Calculated properties

Calculations on gaseous SiH3(NHtBu) (name: (tert-butylamino)silane) with binary-encounter-Bethe (BEB) theory on G0W0 levels//ωB97X-D3(BJ) (remark: not checked against measurements) yield a rate coefficient for ionization by electron impact (Maxwell–Boltzmann distribution, k_BT_e = 2 eV) of 3.7e-16 m³/s, a rate coefficient for ionization by electron impact (Maxwell–Boltzmann distribution, k_BT_e = 3 eV) of 3.3e-15 m³/s, a rate coefficient for ionization by electron impact (Maxwell–Boltzmann distribution, k_BT_e = 5 eV) of 2.3e-14 m³/s and a rate coefficient for ionization by electron impact (Maxwell–Boltzmann distribution, k_BT_e = 10 eV) of 1.3e-13 m³/s.

Calculations on a top Hf atom (originally bonded to 6 F; already out on the surface, 6.3 Å from its lattice site) carrying 4 OiPr (the surface has 4 F fewer) on HfO2(-111) (monoclinic, fluorinated surface, 18.3 F/nm²) (in a rebuilt form of the surface, 1.31 nm² cell) with r2SCAN+rVV10 (remark: includes a rearrangement of the surface; the surface has many rebuilt forms, and lower ones may exist; the surface is metastable, as it has a lower form) yield a Bader partial charge on the hafnium atom of 2.67 e, a total Bader charge on the ligands of -2.38 e, an outward displacement of the Hf atom of -0.57 Å, a shortest hafnium–surface bond length of 2.21 Å and a number of bonds anchoring the hafnium atom to the surface that remain of 2.